Simulation summary

With HSE06 + SOC, we obtain for electrons in orthorhombic C8H6CdCl2N4 (space group Cmcm) a maximum PF/τ at 300 K of 7.5 ×10¹⁰ W/(m K² s), a maximum PF/τ at 600 K of 11 ×10¹⁰ W/(m K² s) and a maximum PF/τ at 900 K of 13 ×10¹⁰ W/(m K² s). With r2SCAN+rVV10, we obtain for tetragonal CuInSnSe4 (space group I-4) (T = 600 K) a lattice contribution to the thermal conductivity of 1.8 W/m·K, a lattice thermal conductivity κ_pure of isotopically pure material of 1.8 W/m·K, a κ_lat (grain size 100 nm) of 1.2 W/m·K, a lattice thermal diffusivity of 1.1 mm²/s, a constant-volume volumetric heat capacity ρc_v of 1.56 MJ/(m³ K) and a heat-capacity-weighted relative anharmonic linewidth (% of phonon frequency) of 3.8. Calculations on orthorhombic Sc2Se3 (space group Fddd) (T = 600 K) with r²SCAN yield a lattice contribution to the thermal conductivity of 2.1 W/m·K, a lattice thermal conductivity κ_pure of isotopically pure material of 2.1 W/m·K, a κ_lat (grain size 100 nm) of 1.5 W/m·K, a lattice thermal diffusivity of 1.2 mm²/s, a constant-volume volumetric heat capacity ρc_v of 1.68 MJ/(m³ K) and a heat-capacity-weighted relative anharmonic linewidth (% of phonon frequency) of 3.4. With r²SCAN, we obtain for orthorhombic MgNb2S4 (space group Pnnm) (T = 600 K) a median speed of heat-carrying phonons along the lowest-κ direction of 2.1 km/s and a median heat-carrier lifetime in the least thermally conductive direction of 8.8 ps. With r²SCAN, we obtain for orthorhombic Ba4AlSbO8 (space group Cmmm) a calculated smallest valence-to-conduction band separation at the same k-point of 3.53 eV and a calculated Eg (with SOC) of 3.50 eV. With HSE06 + SOC, we obtain for electrons in monoclinic WO(P2O7) (space group C2/m) a thermopower at 900 K for a doping level of 1e+18 cm⁻³ of -768 μV/K, a thermopower at 900 K for a doping level of 1e+19 cm⁻³ of -569 μV/K, a thermopower at 900 K for a doping level of 1e+20 cm⁻³ of -371 μV/K and a thermopower at 900 K for a doping level of 1e+21 cm⁻³ of -171 μV/K. With r²SCAN, we obtain for tetragonal Pd5Cu4 (space group I4/mmm) a λ of 0.14, a proportion of the total e-ph coupling strength λ carried by the three lowest-lying branches of 28 %, a superconducting transition temperature of 0.00 K, a Tc (anisotropic) of 0.00 K, a Sommerfeld constant γ including the electron-phonon factor (1 + λ) of 15 mJ/(K² mol of formula units) and a N(EF) for both spins of 0.62 per eV per atom. With r2SCAN + SOC, we obtain for holes in Li3P7 (space group P212121) a thermopower at 600 K for a doping level of 1e+18 cm⁻³ of 662 μV/K, a thermopower at 600 K for a doping level of 1e+19 cm⁻³ of 463 μV/K, a thermopower at 600 K for a doping level of 1e+20 cm⁻³ of 268 μV/K and a thermopower at 600 K for a doping level of 1e+21 cm⁻³ of 90 μV/K.